DFT results

Ni4Cu3Al (I4/mmm), (100) surface, 9.0 Å film by HSE12s -> computed VBM–CBM gap 0.00 eV
AuAl (P63/mcm) by HSE06 hybrid DFT -> computed VBM–CBM gap 0.00 eV; vs measured: AuAl (monoclinic B31, P21/m): band gap = 0 eV (metallic, no gap)
SrCuBiSe<sub>3</sub> (P2<sub>1</sub>/m), (010) facet, 6.1 Å thick layer by HSE06 hybrid DFT -> computed VBM–CBM gap 1.41 eV
RhPdBi4 (P4/mmm), (101) surface, 15.4 Å film by HSE12s -> computed VBM–CBM gap 0.00 eV
Zr<sub>3</sub>TiVN<sub>5</sub> (Imm2), (010) facet, 6.7 Å thick layer by DFT (PBEsol) (remark: not the ground state) -> computed VBM–CBM gap 0.00 eV
Pt<sub>2</sub>Ni<sub>3</sub>Al<sub>5</sub> (P4/mmm), (101) facet, 8.7 Å thick layer by r2SCAN+rVV10 -> computed VBM–CBM gap 0.00 eV
Ni<sub>5</sub>O<sub>8</sub> (C2/m), (100) facet, 9.0 Å thick layer by HSE06 hybrid DFT (remark: not the ground state) -> computed VBM–CBM gap 2.12 eV
Mg<sub>4</sub>Rh<sub>2</sub>SnGe (P-6m2), (11-20) facet, 11.0 Å thick layer by HSE06 hybrid DFT -> computed VBM–CBM gap 0.00 eV
Co<sub>2</sub>Pd<sub>3</sub> (R-3m) by r2SCAN meta-GGA -> computed VBM–CBM gap 0.00 eV
lithium hexachloroiridate(IV) (Li2IrCl6) (R-3, #148), freestanding sheet, 1-layer by HSE06 hybrid DFT (remark: doubtful) -> computed VBM–CBM gap 1.17 eV
CaTlInPbBr<sub>6</sub> (R3) by TPSS -> computed VBM–CBM gap 3.19 eV
Fe2P2O7 (P21/c), (010) surface, 4.9 Å film by DFT (PBEsol) -> computed VBM–CBM gap 0.23 eV
RbZnP (P-6m2), (11-20) facet, 10.1 Å thick layer by HSE06 hybrid DFT -> computed VBM–CBM gap 1.81 eV
CuAgNb<sub>2</sub>O<sub>6</sub> (P2<sub>1</sub>) by r2SCANh -> computed VBM–CBM gap 1.50 eV
KAs2 (C2/m), (110) surface, 13.7 Å film by r2SCAN meta-GGA -> computed VBM–CBM gap 0.67 eV
Hg<sub>3</sub>Zn<sub>2</sub>Se<sub>2</sub>Te<sub>3</sub> (Cm), (010) facet, 4.3 Å thick layer by HSEsol -> computed VBM–CBM gap 2.36 eV
Ti5WGe2Si2 (Cmmm), (100) surface, 7.1 Å film by HSEsol -> computed VBM–CBM gap 0.00 eV
ZrAu<sub>2</sub> (I4/mmm), (100) facet, 8.9 Å thick layer by DFT (PBEsol) -> computed VBM–CBM gap 0.00 eV
tetragonal SrZrO3 (I4/mcm) by r2SCAN meta-GGA -> computed VBM–CBM gap 4.20 eV
LiRhS<sub>2</sub> (P-3m1), (10-10) facet, 12.4 Å thick layer by TASK -> computed VBM–CBM gap 0.68 eV
U<sub>2</sub>PN<sub>2</sub> (P-3m1), (10-11) facet, 11.6 Å thick layer by optPBE-vdW -> computed VBM–CBM gap 0.00 eV
Ba<sub>2</sub>Pb<sub>2</sub>HfZr<sub>3</sub>O<sub>12</sub> (P-4m2) by DFT (PBEsol) -> computed VBM–CBM gap 2.94 eV
LaYbO<sub>3</sub> perovskite, (100) facet, 9.0 Å thick layer by HSE06 hybrid DFT -> computed VBM–CBM gap 0.00 eV
Zr6PdSe2 (P-62m), (10-10) surface, 12.9 Å film by HISS -> computed VBM–CBM gap 0.00 eV